YAgS2 in R-3m | r²SCAN+rVV10 | electron mass (in the ab plane): 0.61 m_e | electron mass (along c): 0.56 m_e
trirutile CrTa₂O₆ in P4₂/mnm | HSE06 | calculated gap of one spin: 4.84 eV
Ba₂(O₂)F₆ in P-1 | r2SCAN | shear modulus: 12.2 GPa | Young's modulus: 33.2 GPa | Poisson ratio: 0.36 | density: 4.05 g/cm³ | hydrostatic bulk modulus: 34.0 GPa | universal anisotropy index: 2.1
Ta2Pt3Zn in P4/mmm | r2SCAN | permittivity at 633 nm (ε1): -2.6 | permittivity at 633 nm (ε2): 27
YBiCu2O2S2 in P4mm | r²SCAN shifted to the HSE06 gap | refractive index at 589 nm (across c): 3.08 | refractive index at 589 nm (along c): 3.00
Ni₂ScSbO₆ in R3 | r²SCAN+U | gap slope with pressure: 21.6 meV/GPa | calculated gap slope with log volume: -4.12 eV | calculated least direct gap slope with log volume: -4.13 eV | log moment slope with log volume: 0.08 | hydrostatic bulk modulus: 191 GPa
MnCr(PO4)2 in P1 | HSE06 | sizes of the largest moments within atomic spheres (Mn): 3.28 μB | sizes of the largest moments within atomic spheres (Cr): 2.50 μB
ruthenium tantalum silicide Ru₂TaSi in I4/mmm | r2SCAN | colour CIELAB (L*): 76 | colour CIELAB (a*): 0.00 | colour CIELAB (b*): -5 | colour CIELAB (C*): 5